First-principles data

With DFT-PBEsol, we obtain for Ga₂LaMn₂ (I4/mmm) (remark: not the ground state) a net spin moment of 0.96 μB per atom.
With rMS-RPBEl, we obtain for CoNi₂Pd (R3m) (+2.4% biaxial strain in the (0001) plane) a net spin moment of 0.91 μB per atom.
Calculations on Hf₂MnRu (Fm-3m) with DFT-r2SCAN yield a net spin moment of 0.12 μB per atom.
Calculations on BaIrNiO₆Sr (F-43m) with AM05 yield a net spin moment of 0.49 μB per atom.
With DFT-HSE06, we obtain for AlSm₂Zn (Cmmm) a net spin moment of 2.86 μB per atom.
With LDA+SOC, we obtain for NiPt (R-3m) (-0.5% biaxial strain in the (11-20) plane) a net spin moment of 0.43 μB per atom. As measured, unstrained NiPt (disordered, Fm-3m) has a saturation moment per atom of 0.25 μB (disordered, vibrating sample magnetometer).
With DFT (LDA), we obtain for TiVSn2O8 (Immm) a net spin moment of 0.08 μB per atom.
Calculations on YCuMnGe2 (I-4m2) with PBEsol+SOC yield a net spin moment of 0.62 μB per atom.
With SCAN, we obtain for AuNi3 (Pm-3m) a net spin moment of 0.57 μB per atom. Measurements on Ni0.75Au0.25 (alloy, Fm-3m) find a saturation moment per atom of 0.32 μB (quenched solid solution, from saturation magnetisation extrapolated to 0 K).
With DFT-PBEsol, we obtain for FeNaSe₂ (I-4m2) (remark: not the ground state) a net spin moment of 0.40 μB per atom.
With MS1, we obtain for MnIn (P6/mmm) (+2% uniaxial strain along [11-20], other dimensions held) a net spin moment of 1.85 μB per atom.
Calculations on Al₃Co₂Ir (P4/mmm) with DFT-HSE06 yield a net spin moment of 0.21 μB per atom.
Calculations on MnGe2I6 (C2/m) (on the lattice of MgGe2I6) with r2SCAN+rVV10 yield a net spin moment of 0.56 μB per atom.
Calculations on CoO₈Rh₃ (R-3m) with r2SCAN+rVV10 yield a net spin moment of 0.17 μB per atom.
Calculations on Au₂CrO₂ (P-3m1) with HISS (remark: doubtful: the k-mesh, or the interpolation on it, may be too coarse) yield a net spin moment of 0.60 μB per atom.
With DFT-HSE06, we obtain for AlNiRuTi (F-43m) (on the lattice of TiFeNiAl) a net spin moment of 0.25 μB per atom.